Calculations on the (100) surface of RbAgGaF6 in C2 (8.6 Å film) with DFT-HSE06 (remark: doubtful: it includes the strain energy of another functional's geometry) yield an E_surf of 0.2 J/m^2.

With DFT-r2SCAN, we obtain for trigonal SnGe3C2 in #156 a cell length a of 3.611 Å and a unit-cell parameter c of 9.025 Å.

Calculations on Re substituting for Fe in Be4FeSi in F-43m (1 in 8) with DFT-r2SCAN yield a cell length a of 5.846 Å, a mean dopant–neighbour distance over the 16 closest atoms of 2.480 Å and a relative variation of the volume per atom of 1.887 %.

With MACE-MPA-0 (machine-learned potential), we obtain for monoclinic BaSbP2 in #12 a bulk modulus K of 32 GPa.

Calculations on P at the As position (PAs) in tetragonal Fe2NiAs in #139 (on 1 of 9 sublattice sites) with DFT-r2SCAN yield an average DOS within approximately ±0.4 eV of the Fermi level of 0.413 states/eV per atom, a spin polarization near the Fermi level of -16.38 %, a total magnetization of the cell of 53.38 Bohr magnetons and a maximum local spin moment of 2.881 Bohr magnetons.

Calculations on Ge at the Si position (GeSi) (site 4 of 4) in monoclinic Hf2PdNiSi4 in #6 (on 1 of 16 sublattice sites) with r2SCAN+SOC (remark: doubtful: it includes the strain energy of another functional's geometry) yield an energy of substitution of 0.1 eV.

Calculations on As at the C position (AsC) in orthorhombic CN in #58 (on 1 of 16 sublattice sites) with vdW-DF-C09 (remark: doubtful: it includes the strain energy of another functional's geometry) yield an energy of substitution of 7.5 eV.

Calculations on the (110) surface of Pd5Ag2 in C2/c (9.0 Å film) with DFT-r2SCAN yield a mean nearest-neighbour (NN) spacing of 2.713 Å, a film thickness t from the outermost nuclear positions of 8.262 Å and a minimum interatomic distance of 2.636 Å.

With DFT-PBEsol, we obtain for cubic SiC2N4 in #224 an elastic constant C11 of 106.6 GPa, an elastic constant C12 of 107.2 GPa and an elastic constant C44 of -0.86 GPa.

With TM, we obtain for a monoclinic AgTl3Te2(100) slab in #14 (9.9 Å slab) an E_vac − E_VBM of 4.4 eV.

With HSEsol, we obtain for a monoclinic Zr2Ti3Ge4(010) slab in #14 (10.3 Å slab) an average DOS within approximately ±0.2 eV of the Fermi level of 0.496 states/eV per atom.

Calculations on a neutral Si interstitial in Mn2Al3Si2 in Cm (35-atom cell) with MGGAC (remark: doubtful: a label or description may not fit the structure that was computed) yield an average DOS within approximately ±0.4 eV of the Fermi level of 0.231 states/eV per atom, a total magnetization of the cell of 0.013 Bohr magnetons and a maximum local spin moment of 0.068 Bohr magnetons.

Calculations on tetragonal CaIn6Sn in #123 with DFT-r2SCAN (remark: doubtful) yield an average DOS within approximately ±0.4 eV of the Fermi level of 0.409 states/eV per atom.

Calculations on orthorhombic AgCNTe in #58 with DFT-HSE06 yield a theoretical band gap of 2.7 eV.

With DFT-r2SCAN, we obtain for monoclinic Y2SiGe2 in #12 an average volume per atom of 21 Å³ per atom.

With TM, we obtain for Sr2AlTe4 in P21/m (remark: doubtful: it includes the strain energy of another functional's geometry) an E_f of -1.1 eV atom⁻¹.

With r2SCAN+rVV10, we obtain for tetragonal Hf4FeGa in #124 an average DOS within approximately ±0.4 eV of the Fermi level of 0.944 states/eV per atom.

Calculations on Os at the Fe position (OsFe) (site 3 of 6) in tetragonal Fe15GaAl4 in #123 (doped with 6.67% osmium) with HISS (remark: doubtful: the cell isn't fully relaxed) yield an average DOS within approximately ±0.4 eV of the Fermi level of 0.369 states/eV per atom, a spin polarization near the Fermi level of -32.45 %, a total magnetization of the cell of 40.43 Bohr magnetons and a maximum local spin moment of 3.158 Bohr magnetons.

Calculations on a freestanding sheet of monoclinic WMoS3Te in #6 (1-layer) with rev-vdW-DF2 (remark: doubtful) yield a harmonic mean of the directional hole effective masses of 0.637 m_e.

With DFT (LDA), we obtain for an orthorhombic Sr2CaP4(010) slab in #43 (8.6 Å slab) (remark: doubtful: it includes the strain energy of another functional's geometry) an E_surf of 0.7 J/m^2.

Calculations on a neutral native Te interstitial (Te_{i}) in triclinic Ge6SSe4Te in #1 (24-atom supercell, elemental reference states) with DFT-PBEsol yield a formation enthalpy of 2.4 eV.

Calculations on a hexagonal TaNiGa(10-10) slab in #189 (10.9 Å slab) with DFT-PBEsol yield an E_surf of 2.8 J/m^2.

With DFT (LDA), we obtain for rhombohedral AlBAs2 in #160 (remark: doubtful: it includes the strain energy of another functional's geometry) an E_f of 0.0 eV atom⁻¹.

Calculations on tetragonal Cs2AgAuBr6 in #139 with DFT-r2SCAN yield an E_f of -1.2 eV atom⁻¹.